Simulation summary

1. Ir4FeRu4(101) surface in I4/mmm, film thickness 3.4 Å: HSE06 magnetic moment 1.04 μB per atom
2. Sn4AuNi in P4/mmm: HSE06 theoretical band gap 0.00 eV
3. Zn2PdCaGe in Imm2: r2SCAN density of states within about 0.2 eV of the Fermi level 0.454 states/eV per atom
4. Ba2N(10-11) surface in R-3m, film thickness 16.8 Å: r2SCAN+D3(BJ) (remark: doubtful: it includes the strain energy of another functional's geometry) surface energy 0.37 J/m²
5. Sn3TiS8 in P3m1, chlorine-for-sulfur substitution (site 7 of 8), 1 out of 24: r2SCAN+rVV10 substitution energy -0.04 eV
6. Y3As2Bi(10-10) surface in P-3m1, film thickness 10.7 Å: r2SCAN+SOC (remark: doubtful: it includes the strain energy of another functional's geometry) surface energy 1.61 J/m²
7. YZnPS in R-3m, sheet, 1 layer: rev-vdW-DF2 electron effective mass 0.12 electron masses
8. MnRh2Sb in I4/mmm, Fe substituting for Mn, 1 in 8: PBEsol density of states within about 0.4 eV of the Fermi level 0.500 states/eV per atom, spin polarisation near the Fermi level -2.04 %, net spin moment of the cell 32.28 μB, largest spin moment on one atom 3.679 μB
9. PdRhIr(0001) surface in P-3m1, film thickness 13.3 Å: r2SCAN+SOC (remark: doubtful: it includes the strain energy of another functional's geometry) surface energy 1.46 J/m²
10. melilite-type MgBa2Si2O7: r2SCAN theoretical band gap 5.21 eV; vs expt.: MgBa2Si2O7 (phase not stated): band gap = 7.44 eV (approximate, host of Eu-doped phosphor, photoluminescence excitation)
11. Ru3Co3TiTa in Pm: BEEF-vdW (remark: doubtful: it includes the strain energy of another functional's geometry) energy of mixing from TaTiCo6 and TaTiRu6 in the Pmm2 structure 16.66 meV/atom
12. ordered Cd0.25Zn0.75Se0.5Te0.5 in P3m1: r2SCAN+D3(BJ)-ATM electron effective mass 0.11 electron masses
13. CuCa2O3 in Immm, magnesium-for-copper substitution, 1 out of 5: r2SCAN+D3(BJ)-ATM substitution energy -2.74 eV
14. NiCo5Se8 in I-4m2, neutral vacant selenium site (next to 4 Co), 28-site supercell: r2SCAN (remark: doubtful: the cells may be in different spin or electronic states, so their differences needn't come from the stated change) net spin moment of the cell 3.909 μB
15. BiSbSSe2 in Cm: LDA electron effective mass 0.23 electron masses
16. Pt3RhCa2Si4 in P-4m2: HSEsol density of states within about 0.4 eV of the Fermi level 0.291 states/eV per atom